First-principles data

Task: estimate the SG4 result for PtAuGa2 (P-3m1).
Answer: density of states within about 0.4 eV of the Fermi level 0.358 states/eV per atom

Q: What does MACE-MPA-0 (machine-learned potential) give for cubic Cr8 Mn3 Si5 (Pm-3m)?
A: The Poisson's ratio (Hill average) is 0.318, the longitudinal speed of sound in a polycrystal is 5.741 km/s, the transverse speed of sound in a polycrystal is 2.968 km/s and the elastic Debye temperature is 440.8 K.

Q: What does DFT (PBEsol) give for ZrTi3V6Ir2 (R3m)?
A: The volume is 14.9 Å³/atom.

Task: estimate the hybrid DFT (HSE06) result for the (100) surface of La2Cr2CSi2 (I4/mmm) (7.9 Å film).
Answer: work function 2.87 eV

Q: What does SevenNet-0 (machine-learned potential) give for monoclinic O10 Ti3 Zn2 Zr1 (Cm)?
A: The formation energy is -2.70 eV/atom.

Task: estimate the DFT (LDA) result for tetragonal Fe1 Ge1 Hf1 (P4/nmm).
Answer: density of states within about 0.2 eV of the Fermi level 0.501 states/eV per atom

Q: What does HSEsol give for a (010)-oriented orthorhombic Nb1 Ni1 Rh1 surface (Amm2) (7.2 Å film)?
A: The density of states within about 0.2 eV of the Fermi level is 0.650 states/eV per atom.

Task: estimate the TM result for In substituting for Ir in IrAl3 (P63/mmc) (25% In).
Answer: density of states within about 0.4 eV of the Fermi level 0.228 states/eV per atom

Task: estimate the MS0 result for neutral interstitial carbon (C_i) in orthorhombic In1 Nb12 Sb3 (Pmmm) (32-atom cell) (remark: doubtful: the average over energy may be far from the value at the Fermi level itself, and can even change the other way).
Answer: density of states within about 0.4 eV of the Fermi level 0.673 states/eV per atom

Q: What does DFT (PBEsol) give for post-perovskite calcium iridate?
A: The density of states within about 0.4 eV of the Fermi level is 0.531 states/eV per atom.

Q: What does DFT (PBEsol) give for a neutral vacant aluminum site (Va_Al) in orthorhombic Al2 C1 V6 (Immm) (36-atom cell, from the pure elements)?
A: The formation energy is 3.78 eV.

Task: estimate the rev-vdW-DF2 result for monoclinic Pd1 Se6 W1 Zr1 (Cm) (remark: doubtful: it includes the strain energy of another functional's geometry).
Answer: formation energy -0.61 eV/atom

Q: What does DFT (PBEsol) give for scandium-site magnesium (Mg_Sc) in orthorhombic Na1 P2 S6 Sc1 (Fdd2) (1 in 4)?
A: The net spin moment of the cell is 0.925 μB and the largest spin moment on one atom is 0.054 μB.

Q: What does hybrid DFT (HSE06) give for trigonal ordered Sn0.5Ge0.25Si0.25 (P-3m1)?
A: The density of states within about 0.4 eV of the Fermi level is 0.166 states/eV per atom.

Task: estimate the hybrid DFT (HSE06) result for trigonal Ga1 H1 P1 Rb1 (P3m1).
Answer: calculated band gap 2.50 eV

Task: estimate the DFT (PBEsol) result for tetragonal Ag4 In1 (I4/m).
Answer: volume 17.5 Å³/atom

Q: What does DFT (r2SCAN) give for the (010) surface of MoPt5 (Cmmm) (11.8 Å film)?
A: The work function is 5.21 eV.

Task: estimate the DFT (PBEsol) result for CaBiO2I (Cmcm) (remark: doubtful).
Answer: hole mass (harmonic mean over directions) 1.569 m_e

Task: estimate the PET-OMat-S (machine-learned potential) result for WTiSiGe3 (C2).
Answer: volume 15.2 Å³/atom

Q: What does r2SCAN+rVV10 give for a neutral vacant antimony site (Vac_Sb) in cubic Mn2 Sb1 Ti1 (Fm-3m) (32-atom cell) (remark: doubtful)?
A: The density of states within about 0.4 eV of the Fermi level is 0.447 states/eV per atom, the spin polarisation near the Fermi level is -33.42 %, the net spin moment of the cell is 39.65 μB and the largest spin moment on one atom is 3.576 μB.

Task: estimate the r2SCAN+SOC result for a neutral vacant platinum site (Vac_Pt) in orthorhombic B1 Pd4 Pt2 (Fddd) (28-atom cell, from the pure elements) (remark: doubtful: it includes the strain energy of another functional's geometry).
Answer: formation energy 1.27 eV

Q: What does DFT (LDA) give for In substituting for Mg in MgHgO2 (R-3m) (1 in 13) (remark: doubtful: it includes the strain energy of another functional's geometry)?
A: The substitution energy is 2.56 eV.

Q: What does LDA (VWN) give for the (110) surface of VPt (P4/mmm) (5.7 Å film)?
A: The density of states within about 0.2 eV of the Fermi level is 1.134 states/eV per atom.

Q: What does PET-MAD-S 1.6 (machine-learned potential) give for Au6MgCu7 (Amm2) (remark: doubtful: the cell and its end members may not have kept one structure)?
A: The energy of mixing from Au3Mg4 and Au3Cu4 in the I4/mmm structure is 4.935 meV/atom.

Q: What does r2SCAN+D4 give for a (010)-oriented monoclinic Bi2 O2 Sr2 Te3 surface (C2/m) (6.4 Å film)?
A: The surface energy is 0.76 J/m2.

Q: What does PET-OMat-S (machine-learned potential) give for a neutral vacant terbium site (Vac_Tb) in cubic B1 Rh3 Tb1 (Pm-3m) (35-atom cell, from the pure elements)?
A: The formation energy is 6.05 eV.

Q: What does HISS give for the (100) surface of Sn5As4P (I4/mmm) (8.0 Å film)?
A: The calculated band gap is 0.00 eV.

Task: estimate the DFT (PBEsol) result for tetragonal Br2 Cl4 Rb2 V1 (I4/mmm).
Answer: lowest optical phonon at the zone centre (negative if imaginary) 30.02 cm⁻¹

Task: estimate the HISS result for a neutral vacant tantalum site (Vac_Ta) in tetragonal Pd5 Ta1 Zn4 (P4/mmm) (40-atom cell).
Answer: density of states within about 0.4 eV of the Fermi level 0.257 states/eV per atom

Task: estimate the vdW-DF2 result for the neutral germanium self-interstitial (Ge_i) in rhombohedral ordered GeS0.5Te0.5 (R3m) (28-atom cell, from the pure elements) (remark: doubtful: it includes the strain energy of another functional's geometry).
Answer: formation energy 4.49 eV

Task: estimate the TM result for orthorhombic Cu2 Hg1 Se2 Sn1 Te2 (Fmm2).
Answer: density of states within about 0.4 eV of the Fermi level 0.180 states/eV per atom

Task: estimate the SCAN result for a neutral vacant tin site (Vac_Sn) in rhombohedral Cr1 O2 Sn1 (R-3m) (28-atom cell).
Answer: density of states within about 0.4 eV of the Fermi level 0.132 states/eV per atom, spin polarisation near the Fermi level 29.15 %, net spin moment of the cell 20.89 μB and largest spin moment on one atom 2.872 μB